rhombohedral SiO$_2$ [No. 166], (0001) facet | r2SCAN | ionization potential (IP): 8.42 eV [experiment: SiO2 (amorphous): ionisation energy = 9.4 eV]